First-principles data

Crystal & Case & Method & Remark & Result \\
\hline
OH-terminated SiO$_{2}$(101) (α-cristobalite, single silanols, 4.9 OH nm⁻²) & etch step (*O)3GeF + HF(g) → (*O)2GeF2 + *OH (HF breaking the Ge-O back bond; Ge in place of the reacting Si atom), 1.63 nm² supercell & HSE06-D3(BJ)//r2SCAN+rVV10 with a CCSD(T) cluster correction & not checked against measurements & initial-state adsorption energy E$_{ad}$ (negative for binding) -0.61 eV; E(product) − E(separated reactants) -0.08 eV \\
bare amorphous InGaZnO4 & reacted SiH(NMe2)3 (split into C6H18N3Si (on O and Zn) and H (on Ga)), coverage 0.86 per nm² & r2SCAN on r2SCAN+rVV10 geometries & one small patch, and a learned potential made the glass; other products may be lower & adsorbate-induced vacuum level shift relative to the adsorbate-free surface -1.31 eV \\
gas-phase reaction Si(iBu)4 → Si(iBu)3 + iBu & - & r2SCAN-D4//PBE0-D3(BJ) & - & bond dissociation enthalpy at 298 K 329.9 kJ/mol \\
sapphire (aluminum(III) oxide) & palladium-on-aluminum substitution, spin state with total moment 1 μB for defect charge -2 and 0 μB for defect charge -3 & DFT-r2SCAN & such values missed their lab check & emission linewidth at 0 K for hole capture by the -3 charge state 0.56 eV \\
Pd–Te pair (neutral atoms, isolated) & vs. E$_{cm}$, classical scattering on the repulsive part of V(r), lowest state found & scalar-relativistic r2SCAN & not checked against measurements & σ$_{MT}$(E = 100 eV) 5.32 Å²; σ$_{MT}$(E = 300 eV) 3.52 Å²; σ$_{MT}$(E = 1000 eV) 1.98 Å²; σ$_{MT}$(E = 3000 eV) 1.08 Å² \\
GaAs (F-43m) with Si replacing 3.12% of the As atoms (6.9×10²⁰ cm⁻³) & neutral dopants in a periodic supercell, undoped r2SCAN lattice parameters, without SOC & LAK on r2SCAN geometries & not checked against measurements & height of the valence-band maximum (VBM) above the Fermi energy 0.213 eV; depth of the Fermi level below the CBM 1.598 eV \\
nitrogen substituted for one silicon atom 1.4 Å beneath the silicon-terminated (011) surface of RhSi with the MnP-type structure & lattice constants ordered b < a < c, nitrogen displaced from the site upon relaxation & BEEF-vdW on rescaled rev-vdW-DF2 geometries & the same calculation in rev-vdW-DF2 missed its lab check on pure metals & substitutional incorporation energy (N source: gaseous NH$_{3}$ minus 3/2 H$_{2}$, Si sink: crystalline Si) 3.80 eV; energy change on moving the impurity to this site from an equivalent site 4.2 Å below the surface -0.74 eV \\
In on Sn's site in free-standing monolayer SnS (puckered) & - & r2SCAN+rVV10 & not checked against measurements & E$_{form}$ of the neutral defect relative to elemental solid In and α-Sn 0.39 eV \\
aqueous conversion of C6H9NO6 (singlet, protonated at amine N and carboxyl O ×2) to C6H9NO6 (singlet, closed by a hydrogen bond from an acidic OH to another of its oxygens, protonated at carboxyl O ×3) & ligand, in any protonation state: nitrilotriacetate & r2SCAN-D4/SMD//B3LYP-D4 with no outer waters & not checked against measurements & ΔG° at 25 °C 4.7 kJ/mol \\
gas-phase dissociative ionization e⁻ + Mo(NtBu)Cl2 → MoCl2⁺ + NtBu + 2 e⁻ & - & r2SCAN-D4//ωB97X-D3(BJ) & not checked against measurements & thermochemical threshold E$_{th}$(0 K) 13.38 eV \\
gas-phase reaction Al(C2H5)2(EtCp) → AlH(C2H5)(EtCp) + C2H4 & - & transition-state theory on PBE0-D3(BJ) with Lindemann falloff & the same calculation in ωB97M-V missed its lab check on main-group rates & base-10 logarithm of the reaction rate constant in s⁻¹ at 300 °C in N$_{2}$ at 100 Pa -1.4 \\
monoclinic gallium sesquioxide & carbon-on-oxygen substitution, O site with CN = 3 (two neighbors are tetrahedral Ga), charge 0, C off-center after relaxation, defect density 1E20/cm3, direction-averaged & HSE06 (partly with r2SCAN force constants) + T-matrix and Boltzmann transport & the same calculation in r2SCAN missed its lab check & phonon heat conductivity at a temperature of 200 K 23.2 W m⁻¹ K⁻¹; phonon heat conductivity at a temperature of 400 K 10.8 W m⁻¹ K⁻¹; phonon heat conductivity at a temperature of 600 K 7.18 W m⁻¹ K⁻¹ \\